monoclinic V4TiZrSi12 in P2, +1.5% shear deformation between [100] and [010]
functional: DFT-PBEsol
DOS within ~0.4 eV of E_F: 0.365 states/eV per atom
strain energy per atom: 1.099 meV atom⁻¹
tangential stress: 1.782 GPa

tetragonal Ni11Ge2Te4 in P4mm, (001) in-plane biaxial strain of +1%
functional: rVV10
DOS within ~0.4 eV of E_F: 0.746 states/eV per atom
strain energy per atom: 0.854 meV atom⁻¹
average in-plane stress (σ_xx + σ_yy)/2 (tensile > 0): 0.629 GPa

trigonal Pt3ReSSe7 in P3m1
functional: LDA (VWN)
DOS within ~0.4 eV of E_F: 0.420 states/eV per atom

hexagonal V4HfC3 in P63/mmc, under 7.5 GPa pressure
functional: BLYP
DOS within ~0.4 eV of E_F: 0.688 states/eV per atom

Pt2S2SeTe in Cm, -3% uniaxial strain along [010]
functional: DFT-PBE
DOS within ~0.4 eV of E_F: 0.252 states/eV per atom

monoclinic Ni6Pd2Ge7Si in Pm
functional: AM05
DOS within ~0.4 eV of E_F: 0.314 states/eV per atom

Co9PtNi2 in P4/mmm, +4.5% biaxial strain in the (001) plane, other dimensions held
functional: DFT (LDA)
DOS within ~0.4 eV of E_F: 1.263 states/eV per atom
spin polarization near E_F: -64.78 %
maximum local spin moment: 1.716 Bohr magnetons

Hf3ZrTa2N6 in C2, +2.4% uniaxial strain along [001]
functional: DFT-PBE
DOS within ~0.4 eV of E_F: 0.347 states/eV per atom
strain energy per atom: 6.939 meV atom⁻¹
longitudinal stress in uniaxial tension (+) or compression (−): 7.835 GPa

α-Ta5Si3 in I4/mcm
functional: rSCAN
DOS within ~0.4 eV of E_F: 0.352 states/eV per atom

tetragonal Ni7FeMn6 in P4/mmm, (001) in-plane biaxial strain of -4.5%
functional: PW91
DOS within ~0.4 eV of E_F: 0.693 states/eV per atom
spin polarization near E_F: -46.57 %
maximum local spin moment: 3.648 Bohr magnetons

monoclinic Ti2WNbO8 in Pm, (100) in-plane biaxial strain of +2.4%
functional: DFT-PBEsol
DOS within ~0.4 eV of E_F: 0.480 states/eV per atom
strain energy per atom: 10.48 meV atom⁻¹
average in-plane stress (σ_xx + σ_yy)/2 (tensile > 0): 6.568 GPa

trigonal Re2Se3Te in P-3m1
functional: PBE+D3(BJ)
DOS within ~0.4 eV of E_F: 0.737 states/eV per atom
Voigt–Reuss–Hill shear modulus: 29.65 GPa
Young's modulus (Voigt–Reuss–Hill average): 71.88 GPa
elastic stiffness coefficient c11: 91.19 GPa
elastic stiffness coefficient c12: -0.83 GPa
elastic stiffness coefficient c13: 30.98 GPa